Computed values

compound & system & functional & remark & result \\
\hline
amorphous SiO2 surface with an OH density of 4.1 nm⁻² & dichlorobis(cyclopentadienyl)hafnium adsorbed, slab cell with a surface area of 1.45 nm² & transition-state theory on HSE06-D3(BJ)//r2SCAN+rVV10 & not checked against measurements; one patch of a glass that a learned potential made; the reference surface relaxed to a lower form; the slab has a lower form & Arrhenius activation energy of molecular desorption at 250 °C 1.41 eV; lg(k_des/s⁻¹), molecular desorption, T = 150 °C 1.6; lg(k_des/s⁻¹), molecular desorption, T = 250 °C 4.8; lg(k_des/s⁻¹), molecular desorption, T = 350 °C 7.0; lg(k_des/s⁻¹), molecular desorption, T = 450 °C 8.5 \\
amorphous TiO2 surface with an OH density of 4.1 nm⁻² & MoCl5 adsorbed on a full inhibitor layer of butanethiol (bound by BuSH + OH* → C4H9S* + H2O; 2.7 per nm²), less one molecule per cell,, slab cell with a surface area of 1.46 nm² & transition-state theory on r2SCAN+rVV10 & not checked against measurements; one patch of a glass that a learned potential made; with estimated vibrations & Arrhenius activation energy of molecular desorption at 400 °C 1.73 eV; log10 of the attempt frequency for molecular desorption in s⁻¹ at 400 °C 18.6; lg(k_des/s⁻¹), molecular desorption, T = 250 °C 1.9; lg(k_des/s⁻¹), molecular desorption, T = 400 °C 5.6; lg(k_des/s⁻¹), molecular desorption, T = 550 °C 8.0 \\
amorphous Al2O3 surface with an OH density of 7.2 nm⁻² & HfCl4 adsorbed on a full inhibitor layer of bis(dimethylamino)dimethylsilane (bound by SiMe2(NMe2)2 + H* → SiC4H12N* + C2H7N; 1.8 per nm²), slab cell with a surface area of 1.11 nm² & transition-state theory on r2SCAN+rVV10 & not checked against measurements; one patch of a glass that a learned potential made; the slab has a lower form; with estimated vibrations & Arrhenius activation energy of molecular desorption at 250 °C 1.37 eV; log10 of the attempt frequency for molecular desorption in s⁻¹ at 250 °C 18.7; lg(k_des/s⁻¹), molecular desorption, T = 150 °C 2.3; lg(k_des/s⁻¹), molecular desorption, T = 250 °C 5.5; lg(k_des/s⁻¹), molecular desorption, T = 350 °C 7.6 \\
amorphous HfO2 surface with an OH density of 6.7 nm⁻² & aniline adsorbed, slab cell with a surface area of 1.19 nm² & transition-state theory on HSE06-D3(BJ)//r2SCAN+rVV10 & not checked against measurements; one patch of a glass that a learned potential made & Arrhenius activation energy of molecular desorption at 250 °C 1.41 eV; lg(k_des/s⁻¹), molecular desorption, T = 150 °C 1.4; lg(k_des/s⁻¹), molecular desorption, T = 250 °C 4.7; lg(k_des/s⁻¹), molecular desorption, T = 350 °C 6.9; lg(k_des/s⁻¹), molecular desorption, T = 450 °C 8.4 \\